HSE predicts that ScAgGaSn (Pmmm) has an enthalpy of formation of -0.40 eV per atom.
TPSS gives ScPdNiIn (F-43m) an enthalpy of formation of -0.62 eV per atom.
LAK predicts that Sc4ZrC4 (I4/m) (remark: doubtful: it includes the strain energy of another functional's geometry) has an enthalpy of formation of -0.49 eV per atom.
r²SCAN gives MgPb4TeS3Se (Cm) an enthalpy of formation of -0.77 eV per atom.
rMS-RPBEl gives Hf2ZrS2Se4 (C2/m) (remark: doubtful: it includes the strain energy of another functional's geometry) an enthalpy of formation of -1.37 eV per atom.
SevenNet-l3i5 (machine-learned potential) gives Rh2AgCu3 (P4/mmm) (remark: doubtful: it relaxed to a cell whose proportions differ from the given one's by over 8%) an enthalpy of formation of 0.07 eV per atom.
r²SCAN predicts that HfAuCuIn (F-43m) has an enthalpy of formation of -0.30 eV per atom.
vdW-DF3-opt2 predicts that CsRb2Na3As2 (R-3m) has an enthalpy of formation of -0.37 eV per atom.
OFR2 predicts that Sc3SbBi2 (P-3m1) has an enthalpy of formation of -0.88 eV per atom.
HSE gives V5Mo2 (R-3m) an enthalpy of formation of -0.09 eV per atom.
HSE gives Sr4CaCdO6 (C2/m) an enthalpy of formation of -2.50 eV per atom.
HSE gives Li2ZnSiSe2S2 (C2) an enthalpy of formation of -1.06 eV per atom.
MACE-MPA-0 (machine-learned potential) predicts that Mg3Ni4Pd2Sb3 (Imm2) has an enthalpy of formation of -0.34 eV per atom.
r²SCAN+D3(BJ) predicts that La2Al3Sn (Pmm2) has an enthalpy of formation of -0.62 eV per atom.
HSE predicts that HfNbC (R3m) has an enthalpy of formation of -0.64 eV per atom.
r²SCAN predicts that Al4P2AsSb (P-4m2) has an enthalpy of formation of -0.55 eV per atom.
r²SCAN+D3(BJ) predicts that Bi4Se4IBr2Cl (Cm) has an enthalpy of formation of -0.70 eV per atom.
LAK gives AgCuAl2Se4 (I-42m) (remark: doubtful: it includes the strain energy of another functional's geometry) an enthalpy of formation of -0.70 eV per atom.
r²SCAN gives Ca4H3F5 (P-43m) an enthalpy of formation of -2.90 eV per atom.
SevenNet-0+D3(BJ) (machine-learned potential) gives Bi2TaNbO8 (P2) an enthalpy of formation of -2.22 eV per atom.
r²SCAN+SOC predicts that Sc2Zn3Ge (R-3m) has an enthalpy of formation of -0.45 eV per atom.
r²SCAN predicts that ZrGe2O6 (Cm) has an enthalpy of formation of -2.39 eV per atom.
MS-B86bl gives W2IrPt (P4/mmm) an enthalpy of formation of -0.28 eV per atom.
PET-OMat-S (machine-learned potential) predicts that AgTi4 (I4/mmm) has an enthalpy of formation of -0.02 eV per atom.
PET-OMat-S (machine-learned potential) predicts that AgPt2Ga (I4/mmm) has an enthalpy of formation of -0.32 eV per atom.
MACE-MPA-0+D3(BJ) (machine-learned potential) gives BiTaO4 (Cmc21) an enthalpy of formation of -2.45 eV per atom.
PET-OMAD-S (machine-learned potential) predicts that TiAgZnCd (P4mm) has an enthalpy of formation of -0.10 eV per atom.
RPA@r²SCAN predicts that AuSbAs (P3m1) has an enthalpy of formation of 0.07 eV per atom.
AM05 predicts that ScRhCd4 (F-43m) has an enthalpy of formation of -0.08 eV per atom.
rSCAN predicts that K2GeAs2 (Ibam) (remark: doubtful: it includes the strain energy of another functional's geometry) has an enthalpy of formation of -0.50 eV per atom.
HSE predicts that NaRuPb2O6 (R3) (remark: doubtful: it relaxed to a cell whose proportions differ from the given one's by over 8%) has an enthalpy of formation of -1.04 eV per atom.
r²SCAN predicts that MgYAuCu (F-43m) has an enthalpy of formation of -0.50 eV per atom.